Computed values

- LaCoC2 [Cc], (001)-oriented surface, La-terminated, with C beneath: r2SCAN meta-GGA work function 2.4 eV